First-principles data

compound	symmetry	case	measured	method	remark	magnetic moment per atom [μB per atom]
Mg₂GdAg	I4/mmm	at a pressure of 3 GPa	-	vdW-DF2	-	0.00
NiAl2	Fm-3m	on the lattice of NiSi2	-	DFT (LDA)	-	0.00
CsNpAgS₃	Cmcm	ε_biax = +1.2% in the (001) plane	-	DFT-r2SCAN	-	0.50
AuCu3-type UAl₃	-	+1.5% uniaxial strain parallel to [001]	-	DFT (LDA)	not the ground state	0.52
Ir₄Mn	C2/m	at a pressure of 4 GPa	-	vdW-DF-C09	-	0.00
monoclinic NaNiO₂	-	ε_biax = +0.75% in the (001) plane	-	r²SCAN+rVV10	-	0.25
Co₃PdPt₂	Amm2	alternating spin-up and spin-down (010) planes	-	DFT-HSE06	-	0.00
Mg5Co6Al	Immm	-	-	DFT-r2SCAN	-	0.69
ZrMn₂Zn₃	P4/mmm	-	-	SCAN	-	0.00
CoCu₄In	F-43m	-	-	mBEEF	doubtful: the cells may be in different spin or electronic states, so their differences needn't come from the stated change	0.29
CsCl-type UAs	-	-	-	PBEsol+SOC	-	1.17
PuB₁₂	Fm-3m	+3% uniaxial strain parallel to [001]	-	DFT (LDA)	-	0.32
MoMn2Ga	Fm-3m	-	-	AM05	-	0.24
Ni₂AuAl	F-43m	cell parameters taken from Ni₂AuSn	-	MS2	-	0.16
MgTaCo₆	P4/mmm	-	-	DFT-PBEsol	-	0.80
Sc₂Co₃Ir₃B₄	P6/mmm	-	-	DFT-r2SCAN	-	0.15
TaMnNi₆	P4/mmm	-	-	DFT-HSE06	-	0.67
Ba₂CoPO₆	Fm-3m	spin-polarized, FM	-	TASK	-	0.40
Pt3CoCu6Al2	Cm	-	-	HSE03	-	0.17
La2VNiO6	R-3	+1% biaxial strain in the (0001) plane	-	DFT-PBEsol	not the ground state	0.23
Eu₂Re₃B₆	C2/c	-	-	PBE+U	-	0.00
MoNbSeTe₃	P3m1	cell parameters taken from MoVSeTe₃	-	SOGGA	-	0.00
MnRh7	Fm-3m	-	-	DFT-r2SCAN	-	0.00
full-Heusler MnCo₂Ge	-	-	saturation moment per atom 1.27 μB (low temperature compared to Tc, SQUID magnetometry)	DFT (LDA)	-	1.25
PtNi7	P-6m2	on the lattice of CoNi7	-	DFT-r2SCAN	-	0.65
GdCdAsO	P4/nmm	-	-	DFT-PBEsol	-	1.75
SrCrO₂	P4/mmm	cell parameters taken from SrCuO₂	-	optB88-vdW	-	0.75
Cs2KVCl6	Fm-3m	-	-	PBEsol+SOC	-	0.20
MnNi5	P-62m	-	-	DFT-PBEsol	-	0.96
VIrCoGa	F-43m	-	-	DFT-PBEsol	-	0.50
Mn₂Pb	P-62m	-	-	DFT-r2SCAN	-	2.43
Y₂Co₅P₂	P4/mmm	ε_biax = -1.5% in the (001) plane	-	DFT-PBEsol	-	0.04